Computed values

| Compound | System | Method | Remark | Result |
|---|---|---|---|---|
| bare surface of noncrystalline InGaZnO4 | etch step SF4(g) → F (on 1 Ga) + SF3 (on 1 O) (SF4 breaking its S-F bond), 1.16 nm² slab model | r2SCAN+rVV10 | not checked against measurements; one patch of a glass that a learned potential made | adsorption energy before reaction (negative if bound) -0.66 eV; reaction energy (from the separated reactants to the product) -1.68 eV |
| H-covered Si(001)-2×1, strained by +1.5% in its plane | reaction Ge2H6(g) + H* → GeH3* + GeH4(g) (exchange with a surface group; the molecule's Ge atom gives one of its own H atoms to the leaving group, and takes the surface's) at a surface Si atom, lateral cell area of 2.44 nm² | HSE06-D3(BJ)//r2SCAN+rVV10 | not checked against measurements | adsorption energy before reaction (negative if bound) -0.56 eV; reaction energy (from the separated reactants to the separated products) -0.26 eV; reaction energy (from the separated reactants to the adsorbed products, before desorption) -0.59 eV; desorption energy of the gaseous product 0.33 eV |
| β-Si3N4(0001) with 6.0 × 10¹⁴ NH2/cm² and 6.0 × 10¹⁴ NH/cm² | etch step (*N)2SiF2 + MeOH(g) → (*N)SiF2(OCH3) + *NH (MeOH breaking the Si-N back bond; once the site has reacted with 1 HF; the site also has a dative bond to *NH2), 1.50 nm² slab model | HSE06-D3(BJ)//r2SCAN+rVV10 | not checked against measurements | adsorption energy before reaction (negative if bound) -0.55 eV |
| H-terminated Si(001)-(2×1) with a subsurface Ge neighbour (one atom, just below the reaction site) | reaction PH3(g) + H* → PH2* + H2(g) (exchange with a surface group; the two bonds swap partners) at a surface Si atom, lateral cell area of 2.36 nm² | r2SCAN+rVV10 | not checked against measurements | adsorption energy before reaction (negative if bound) -0.20 eV; reaction energy (from the separated reactants to the separated products) -0.28 eV; reaction energy (from the separated reactants to the adsorbed products, before desorption) -0.30 eV; desorption energy of the gaseous product 0.03 eV |
| non-crystalline SiO2 with 4.1 surface OH per nm² | reaction O-H* + Si2Cl6 → O-Si(SiCl3)Cl2* + HCl (first ligand exchange; SiCl3 = trichlorosilyl), lateral cell area of 1.45 nm² | r2SCAN+rVV10 | not checked against measurements; one patch of a glass that a learned potential made | adsorption energy before reaction (negative if bound) -0.77 eV; reaction energy (from the separated reactants to the separated products) -0.55 eV; reaction energy (from the separated reactants to the separated products, at the best site found) -0.67 eV; reaction energy (from the separated reactants to the adsorbed products, before desorption) -0.94 eV; desorption energy of the gaseous product 0.39 eV |
| hydroxylated wurtzite ZnO(0001) with 5.6 bridging OH/nm² | reaction O-H* + SnMe4 → O-SnMe3* + CH4 (first ligand exchange), lateral cell area of 1.08 nm² | HSE06-D3(BJ)//r2SCAN+rVV10 | not checked against measurements; the polar slab has an unscreened field | adsorption energy before reaction (negative if bound) -0.69 eV; reaction energy (from the separated reactants to the separated products) -0.95 eV; reaction energy (from the separated reactants to the separated products, at the best site found) -1.05 eV; reaction energy (from the separated reactants to the adsorbed products, before desorption) -1.21 eV; desorption energy of the gaseous product 0.26 eV |
| uncovered Rh(111) surface | reaction SiH2Cl2 → SiH2Cl* + Cl* (dissociative adsorption), lateral cell area of 0.99 nm² | r2SCAN+rVV10 | not checked against measurements; r2SCAN+rVV10's magnetism here may be an artefact | adsorption energy before reaction (negative if bound) -0.67 eV |
| H-covered 4H-SiC(000-1) with bilayer steps, apart from the reacting sites | reaction AlCl3(g) → AlCl2* + Cl* (dissociative adsorption; AlCl2 goes to the Si atom and Cl to the C atom) at an atom of a step's edge and a top atom bonded to it (bare Si and bare C), lateral cell area of 2.62 nm² | r2SCAN+rVV10 | not checked against measurements | adsorption energy before reaction (negative if bound) -3.32 eV; reaction energy (from the separated reactants to the product) -0.98 eV |
| dimerized Ge(100)-(2×1), θ(H) = 1 ML, one H on every dimer atom | reaction Ge-H* + TiCl4 → Ge-TiCl3* + HCl (ligand exchange on a hydrogen-ended surface), lateral cell area of 1.28 nm² | HSE06-D3(BJ)//r2SCAN+rVV10 | not checked against measurements | adsorption energy before reaction (negative if bound) -0.64 eV; reaction energy (from the separated reactants to the separated products) 0.49 eV; reaction energy (from the separated reactants to the adsorbed products, before desorption) 0.28 eV; desorption energy of the gaseous product 0.20 eV |
| amorphous AlF3 (a-AlF3) | ligand transfer F* + AlCl(CH3)2 → Cl* + AlF(CH3)2, which hands Cl to a top Al atom (originally bonded to 5 F), A = 1.39 nm² per surface cell | r2SCAN+rVV10 | not checked against measurements; one site of one small amorphous model | adsorption energy before reaction (negative if bound) -2.11 eV; reaction energy (from the separated reactants to the separated products) 0.11 eV; reaction energy (from the separated reactants to the adsorbed products, before desorption) -1.23 eV; desorption energy of the gaseous product 1.34 eV |
| bare m-ZrO2(-111) | etch step CF3I(g) → CF3 (on 1 O and 1 Zr) + I (on 2 Zr) (CF3I breaking its C-I bond), 1.33 nm² slab model | r2SCAN+rVV10 | not checked against measurements | adsorption energy before reaction (negative if bound) -0.71 eV; reaction energy (from the separated reactants to the product) -2.97 eV |